Computed values

rev-vdW-DF2 gives an ordered monolayer of the phosphonic acid C18H39O3P (R-PO(OH)2 → RPO3* + H2, R = octadecyl) on bare (110)-oriented tantalum surface (3.72 molecules per nm², 2 per cell) a no. of gauche bonds in tails of 0 per cell, an average number of molecule–surface bonds of 5 per molecule and an average O(molecule)–Ta(surface) bond distance of 2.25 Å.

rev-vdW-DF2 predicts that an ordered monolayer of the phosphonic acid C8H19O3P (R-PO(OH)2 → RPO3H* + H*, R = octyl, H* on a surface anion) on unfunctionalized GaN(10-10) (4.06 molecules per nm², 2 per cell) (remark: protons moved, so the layer isn't quite the equation's product) has a no. of gauche bonds in tails of 0 per cell, an average number of molecule–surface bonds of 1.5 per molecule and an average O(molecule)–Ga(surface) bond distance of 1.86 Å.

rev-vdW-DF2 predicts that an ordered monolayer of the alcohol C10H5F17O (R-OH → RO* + ½ H2, R = 1H,1H,2H,2H-perfluorodecyl) on bare Cu(111) (2.6 molecules per nm², 1 per cell) has a no. of gauche bonds in tails of 0 per cell, an average number of molecule–surface bonds of 3 per molecule and an average O(molecule)–Cu(surface) bond distance of 2.03 Å.

rev-vdW-DF2 gives an ordered monolayer of the alkene C6H12 (Ge-H* + R-CH=CH2 → Ge-CH2CH2R*, R = butyl) on Ge(111):H (1 H per topmost Ge) (3.61 molecules per nm², 1 per cell) a no. of gauche bonds in tails of 0 per cell, an average number of molecule–surface bonds of 1 per molecule and an adsorbate carbon to surface germanium bond length of 2.01 Å.